the N_O defect in amorphous InGaZnO4 with a low mass density of 5.24 g cm⁻³ (O site originally coordinated by two Ga at 1.81 and 1.86 Å and one Zn at 2.00 Å) was studied in HISS (remark: a learned potential made the glass; not checked against measurements, and a related check on crystals missed; a single hole may be bound too weakly; one site in one model; includes a lasting rearrangement of the glass), where its transition level ε(+/0) measured down from the CBM equals 2.22 eV and its transition level ε(+/0) measured from the VBM equals 1.25 eV.